Formula & Space group & Functional & Result \\
\hline
KLuPo$_2$ & R$\bar{3}$m & r2SCAN shifted to the HSE06 gap + spin-orbit coupling & static refractive index n(0) 2.86; optical permittivity ε$_{opt}$ 8.16; RI at 589 nm 3.93; long-wavelength refractive-index anisotropy 0.300; birefringence at 589 nm 0.897; energy at which direct absorption first reaches 1 per micrometre 1.50 eV \\
Pd$_2$PtSr$_4$ & R$\bar{3}$m & r²SCAN & d$_{NN}$(Sr–Pt) 3.16 angstrom; d$_{NN}$(Sr–Pd) 3.17 angstrom \\
HfZrB4 & Immm & r²SCAN & mean Bader atomic volume of hafnium 11.7 Å^3; mean Bader atomic volume of zirconium 11.6 Å^3; mean Bader atomic volume of boron 9.3 Å^3 \\
GeNb$_2$Ni$_3$ & P6$_3$/mmc & r²SCAN & resistivity–mean free path product along the worst axis 19.9 ×10⁻¹⁶ Ω m²; charge-current spin polarization P$_j$ 9 % \\
InNbRh & Immm & r²SCAN & bandwidth of hyperbolic dispersion 0.00 eV; average interband ε₂ between 800 and 2500 nm 40 \\
HfIr & Cmcm & r²SCAN & plasma energy 4.02 eV; root-mean-square Fermi velocity 6.07 ×10⁵ m/s; ρ·λ 19.2 ×10⁻¹⁶ Ω m²; minimum plasma energy ħω_p 1.94 eV; maximum Drude plasma frequency 5.74 eV; electrical resistivity times electron mean free path (ρ·λ) for transport along the best axis 9.77 ×10⁻¹⁶ Ω m² \\
Chevrel phase HoMo$_6$Se$_8$ & - & r²SCAN & reflectance at 450 nm 43 %; reflectance at 550 nm 44 %; reflectance at 633 nm 45 %; reflectance at 650 nm 44 % \\
CLa$_2$Si$_2$W$_2$ & C2/m & r²SCAN & mean Bader charge on lanthanum atoms 1.49 e; mean Bader charge on tungsten atoms 0.32 e; mean Bader charge on silicon atoms -0.97 e; mean Bader charge on carbon atoms -1.68 e \\